Computed values

a Ta monomer at a close-packed step on Nb(110) was studied in transition-state theory on RPBE with PBEsol's prefactor (remark: the same calculation in r2SCAN+rVV10 missed its lab check on barriers; the slab's magnetism may be an artefact), where its hopping rate per path for step descent at 25 °C equals 1.6e-17 s⁻¹, its hopping rate per path for step descent at 100 °C equals 1.1e-11 s⁻¹, its hopping rate per path for step descent at 250 °C equals 4.9e-05 s⁻¹ and its hopping rate per path for step descent at 400 °C equals 0.24 s⁻¹.
Within optB88-vdW//rev-vdW-DF2, the reaction Ni(iPr-amd)2* → Ni(iPr-amd)* + iPr-amd* on Al-terminated NiAl(100) (iPr-amd: N,N'-diisopropylacetamidinate) (remark: this method puts whole depositions too far uphill; an adsorbed state has a lower form, perhaps behind a barrier) is found to have a reaction energy for separately adsorbed reactants and products of -5.76 eV.
Within r2SCAN, a phosphorus-on-indium antisite adjacent to a cadmium atom occupying an indium lattice site in InP (charge +1, Cs symmetry, local vibrational mode: the 8th highest of 9 found about its light atoms, in a phonon gap) (remark: further local modes may be missing) is found to have a fraction of the mode's kinetic energy localized on the defect's P atom of 0.21, a mode kinetic energy fraction on the largest contributor of the 3 P neighbors 2.27 Å from the defect's P of 0.21, a mode kinetic energy fraction on the 2nd largest contributor of the 3 P neighbors 2.27 Å from the defect's P of 0.14, a modal kinetic energy fraction (one P at 2.23 Å from the defect P) of 0.04, a fraction of the mode's kinetic energy on one P atom 2.27 Å from the defect P (3rd largest among 3 such atoms) of 0.04 and an angular deviation from ⟨110⟩ of the motion of the phosphorus atom in the defect of 10 degrees.
cubic PtAl2 (space group Fm-3m) (fluorite-type structure, under a constant hydrostatic pressure of 4 GPa, in tension along [111], other stresses relaxed, stress and strain counted from the hydrostatic state) was studied in r2SCAN (remark: past the first instability in r2SCAN), where its transverse strain ε_⊥ orthogonal to [1-10] and the load under an applied tensile strain of 30% equals -9.0 %, its transverse strain ε_⊥ orthogonal to [1-10] and the load under an applied tensile strain of 32.5% equals -9.3 %, its transverse strain ε_⊥ orthogonal to [1-10] and the load under an applied tensile strain of 33.8% equals -9.5 %, its transverse strain ε_⊥ orthogonal to [1-10] and the load under an applied tensile strain of 35% equals -9.6 %, its transverse strain ε_⊥ orthogonal to [1-10] and the load under an applied tensile strain of 36.2% equals -9.8 % and its transverse strain ε_⊥ orthogonal to [1-10] and the load under an applied tensile strain of 37.5% equals -10.3 %.